m-HfO2, Lu_Hf, charge +1, spin 1, about C1 symmetry
functional: HSE
remark: a lower, rearranged state exists
net spin on all the Hf atoms: -0.07 electrons
net spin on all the Lu atoms: 0.00 electrons
net spin on all the O atoms: 2.07 electrons

HfZrO4 in Pc, Si on Hf's site next to Si on Hf's site, polar orthorhombic phase, Hf and Zr in alternate (001) planes, charge +1, spin 1/2, about C1 symmetry
functional: r2SCAN on HSE06 geometries
remark: a lower, rearranged state exists
net spin on all the Hf atoms: 0.00 electrons
net spin on all the O atoms: 1.03 electrons
net spin on all the Si atoms: -0.02 electrons
net spin on all the Zr atoms: -0.01 electrons